When Ti at the Σ11 (332)[1-10] symmetric tilt grain boundary in fcc Cu (substituting for Cu, 3.34 solute atoms per nm²) is calculated with r2SCAN meta-GGA, the shortest Ti–Ti interatomic distance is 2.53 Å, the minimum Ti-Cu distance is 2.64 Å, the q_Bader(Ti solute) is 1.10 e and the extra boundary-normal displacement of the grains compared with the clean boundary (positive = expansion) is 0.09 Å.